Calculated properties

DFT-HSE06 predicts that the O vacancy (V_O) in β-gallia (charge-state-specific ground-state geometry) (remark: not checked against measurements) has a formation energy change ΔE_form at the VBM for defect charge +2 and a -1.5% hydrostatic change in cell volume of 87 meV, a formation energy change ΔE_form at the VBM for defect charge +2 and a +1.5% hydrostatic change in cell volume of -96 meV, a ΔE_form (-2% biaxial strain, (001) plane, q = +2, E_F at VBM) of 24 meV, a ΔE_form (+2% biaxial strain, (001) plane, q = +2, E_F at VBM) of 63 meV, a change in defect formation energy at -1% strain under uniaxial stress along [100], charge state +2, Fermi level at the VBM of -13 meV and a change in defect formation energy at +1% strain under uniaxial stress along [100], charge state +2, Fermi level at the VBM of 9 meV. r2SCAN+rVV10 predicts that a free-standing (112) film of 5 cation layers cut from tetragonal (P42/nmc) Hf0.5Zr0.5O2 (indexed on a 3.6 × 3.6 × 5.2 Å cell, Hf and Zr in alternate planes, bare) (remark: not checked against measurements; the film left that phase as it relaxed, and what it became depends on the search) has an ECoN in cation layer 1 from the surface (mean of both sides) of 5.3, an ECoN in cation layer 2 from the surface (mean of both sides) of 6.1 and an ECoN in cation layer 3 from the surface (mean of both sides) of 7.4. optB88-vdW//rev-vdW-DF2 predicts that OH overlayer on Mo(111) (slab area 1.2 × 10⁻¹⁴ cm² per cell) (remark: the surface itself rearranges; at best metastable in rev-vdW-DF2) has a mean formation energy per adsorbate at 14.1 per nm², against H2O(g) and H2(g) of -1.12 eV. a collision-limit estimate on CCSD(T)//PBE0-D3(BJ) gives the gas-phase reaction GaMe2(OiPr) → GaMe(OiPr) + Me (remark: not checked against measurements) an upper-bound log10 k(p→∞) at 200 °C, with k in s⁻¹ of -16.9, an upper-bound log10 k(p→∞) at 300 °C, with k in s⁻¹ of -10.8 and an upper-bound log10 k(p→∞) at 400 °C, with k in s⁻¹ of -6.5. r2SCAN on r2SCAN+rVV10 geometries predicts that a freestanding (111)-oriented ZrO2 thin film 5 cation layers thick, cut from the ferroelectric orthorhombic Pca2_1 phase (P ∥ c, 1 HCl(ads) per face, 46 Å² cell) (remark: not checked against measurements) has an energy of the parent bulk crystal relative to the bulk monoclinic (P21/c) phase of 50.0 meV per cation. RPBE//rev-vdW-DF2 predicts that the surface step SiHOC(CH3)(CHC(CH3)(O))* → acac* + SiH* on the Ni/Si-terminated NiSi(111) surface (acac: acetylacetonate) (remark: not checked against measurements) has a Δ_rE for separately adsorbed species of -0.66 eV. PBE0-D3(BJ)//ωB97X-D3(BJ) predicts that the gas-phase dissociation Al(nPr)Cl2 → Al(nPr)Cl + Cl (remark: not checked against measurements) has a bond dissociation energy (BDE) at 0 K of 4.96 eV. PBEsol on HSE06 geometries predicts that the mean line of the regular Sn atoms inside the rutile SnO2 in a stack of amorphous SiO2 on rutile SnO2(101) (remark: one small model of the interface) has an RMS deviation of per-atom initial-state Sn 3d shifts from their mean of 0.10 eV.